Ta in place of one Al atom 5.7 Å below the Al-terminated NiAl(100) surface by RPBE on rescaled rev-vdW-DF2 geometries (remark: the same calculation in rev-vdW-DF2 missed its lab check on pure metals; the clean slab may be magnetic) -> substitutional formation energy E_form (Ta supplied by solid tantalum, Al removed to solid aluminum) 1.42 eV
4H-silicon carbide, complex of the H interstitial and As on the Si site, k-type Si site, M = 0 μB (q = +2), M = 1 μB (q = +1), metastable structure at q = +2 by DD-r2SCAN (remark: one charge is never the lowest (negative U); the pair isn't bound at some charges) -> (2+/1+) double donor level above the valence band 1.80 eV, (2+/1+) double donor level below the conduction band 1.70 eV